Simulation summary

LiCaSb in Pnma, (001) surface, 16.4 Å film by WC => electron affinity (EA) 1.4 eV